Calculated properties

[PBEsol] Ti6CN3 (P21/m), (100) surface, 8.0 Å thin film: density of states within about 0.2 eV of the Fermi level = 0.518 states/eV per atom
[SOGGA] W2Se3Te (Pm): density of states within about 0.2 eV of the Fermi level = 0.177 states/eV per atom
[PBEsol] Mg3PtGa3Ge2 (P-62m), (10-10) surface, 11.7 Å thin film: density of states within about 0.2 eV of the Fermi level = 0.302 states/eV per atom
[vdW-DF3-opt2] Zn2In3 (P4/mbm), (100) surface, 10.8 Å thin film (remark: doubtful): density of states within about 0.2 eV of the Fermi level = 0.483 states/eV per atom